First-principles data

With RPBE, we obtain for a lone Ni atom adsorbed on Cu(111) with both in-plane lattice constants expanded by 1.5% (remark: the same calculation in r2SCAN+rVV10 missed its lab check on metal adatoms) an E_ads (vs. isolated atom, negative = bound) of -2.556 eV.
With r²SCAN+rVV10, we obtain for a single Cu adatom on W(110) with Cu in a quarter of its top layer (remark: this method missed its lab check on metal adatoms; the added element's arrangement is assumed) an E_ads (vs. isolated atom, negative = bound) of -4.046 eV.